With vdW-DF-C09, we obtain for Sb3GaS4Te2 (space group Cm, no. 8) an electron effective mass m* of 0.21 m_e.
Calculations on Rb2CaSnCl5Br (space group Amm2, no. 38) with PBE (remark: doubtful) yield an electron effective mass m* of 0.49 m_e.
With r²SCAN+D3(BJ), we obtain for a sheet of BiSbSeTe2 (space group P2/m) (2 layers) an electron effective mass m* of 0.10 m_e.
Calculations on SiO2 (space group P6322, no. 182) with AM05 yield an electron effective mass m* of 0.56 m_e. In experiments on SiO2 (amorphous), the electron mass is 0.5 m_e (film, tunnelling effective mass, thermally grown thin oxide, Fowler-Nordheim tunnelling).
Calculations on Lu2O3 (space group R-3c, no. 167) with PBEsol yield an electron effective mass m* of 0.38 m_e.
With optB88-vdW, we obtain for an ultrathin sheet of β-CdH2O2 (3 layers) an electron effective mass m* of 0.30 m_e.
With PBE, we obtain for ordered Al0.5Ga0.5N (space group R-3m, no. 166) (remark: doubtful) an electron effective mass m* of 0.32 m_e.
Calculations on Rb2B2SeS5 (space group P21, no. 4) with PBEsol yield an electron effective mass m* of 1.35 m_e.
With PBEsol, we obtain for Mg5HgSSe5 (space group Cm, no. 8) an electron effective mass m* of 0.16 m_e.
With r²SCAN+rVV10, we obtain for SnBiSbTe4 (space group R3m, no. 160) an electron effective mass m* of 0.15 m_e.
With PBEsol, we obtain for Al5InPAs5 (space group Pm, no. 6) an electron effective mass m* of 0.31 m_e.
Calculations on Se2S (space group C2, no. 5) with rev-vdW-DF2 yield an electron effective mass m* of 0.20 m_e.